Calculated properties

MgMnIn4S8 (space group R3m), Sn substituting for In (4-fold site), 1 in 8
functional: DFT (r2SCAN)
remark: not the ground state
density of states within about 0.4 eV of the Fermi level: 0.090 states/eV per atom
spin polarisation near the Fermi level: 44.22 %
net spin moment of the cell: 9.061 μB
largest spin moment on one atom: 4.376 μB

ZrTiPd14 (space group P4/mmm, tetragonal), neutral vacant Pd site (Va_Pd) (site 5 of 5), 32-atom supercell, elemental reference states
functional: hybrid DFT (HSE06)
remark: doubtful: it includes the strain energy of another functional's geometry
formation energy: 1.70 eV

Sc4Ru3Si, thin film exposing the (110) face, about 9 Å thick, orientation given in the ordered crystal's axes, with osmium in place of the outermost ruthenium
functional: hybrid DFT (HSE06)
work function: 4.21 eV

GaAl4P4As (space group Cm), neutral P vacancy (site 1 of 4), 30-atom cell
functional: DFT (PBEsol)
remark: doubtful: the moment doesn't fit the electron count, so bands are partly filled on this k-mesh
net spin moment of the cell: 0.765 μB
largest spin moment on one atom: 0.038 μB

BaGa2Al4 (space group Cmmm)
functional: MACE-MPA-0 (machine-learned potential)
volume: 21.8 Å³/atom

HfZrRuRh(110) surface (space group F-43m, cubic), 6.9-Å-thick slab
functional: DFT (PBEsol)
work function: 4.28 eV

InGa6P3Sb4 (space group Cm, monoclinic), neutral antisite Ga on the Sb sublattice (Ga_Sb) (site 3 of 4), 42-atom supercell, elemental reference states
functional: vdW-DF-cx
remark: doubtful: it includes the strain energy of another functional's geometry
formation energy: 0.78 eV

La4SiAs2Se (space group P2/m), Sb substituting for Si, 1 in 4
functional: r2SCAN+SOC
remark: doubtful: it includes the strain energy of another functional's geometry
substitution energy: -1.73 eV